Simulation summary

DFT (r2SCAN) gives a Ru(0001)/a-Al<sub>2</sub>O<sub>3</sub>/Ru(0001) sandwich structure (interface (2)) (remark: one small model of the interface) a density per area of Ru–Al bonds joining the electrode to the oxide of 8.4 per nm², a mean interfacial bond length d(Ru-Al), electrode to oxide of 2.74 Å, a density per area of Ru–O bonds joining the electrode to the oxide of 7.4 per nm² and a mean interfacial bond length d(Ru-O), electrode to oxide of 2.18 Å.